Simulation summary

amorphous InGaZnO4 (cooled at 270 K/ps), O atom (neighbours Ga at 1.83 Å (which has 4 O), Ga at 1.87 Å (4 O), In at 2.16 Å (5 O); 2.41 Å from the defect) at an O vacancy (charge +2; the missing O was bonded to 3 In and 1 Ga; nearest metals In at 2.2 Å, In at 2.3 Å, Ga at 2.3 Å, In at 2.7 Å and In at 3.4 Å)
functional: r2SCAN with half a core hole
remark: such values missed their lab check; a learned potential made the glass; the structure isn't a minimum in HSE06
shift of the onset of the O K-edge absorption (relative to the same atom without the defect): 0.08 eV
shift of the centroid of the O K-edge absorption (relative to the same atom without the defect): -0.15 eV

α-cristobalite SiO2(101) with 4.9 Si-H per nm², etch step (*O)3SiH + HF(g) + NH3(g) → (*O)3SiF + H2(g) + NH3(g) (HF replacing H, with NH3 as the proton's relay), A_cell = 1.63 nm²
functional: HSE06-D3(BJ)//r2SCAN+rVV10 with a ωB97M-V cluster correction
remark: not checked against measurements
co-adsorption energy of both molecules before reaction (negative if bound): -0.84 eV
reaction energy (from the separated reactants to the separated products): -1.41 eV
reaction energy (from the separated reactants to the adsorbed products, before desorption): -1.68 eV
desorption energy of both gaseous products: 0.27 eV

a free-standing (110) film of 10 cation layers cut from monoclinic (P21/c) HfO2, bare
functional: r2SCAN+rVV10
remark: not checked against measurements
mean bond length in cation layer 1 (counted from the surface, mean of both faces): 2.063 Å
mean bond length in cation layer 2 (counted from the surface, mean of both faces): 2.122 Å
mean bond length in cation layer 3 (counted from the surface, mean of both faces): 2.117 Å
mean bond length in cation layer 4 (counted from the surface, mean of both faces): 2.124 Å
mean bond length in cation layer 5 (counted from the surface, mean of both faces): 2.124 Å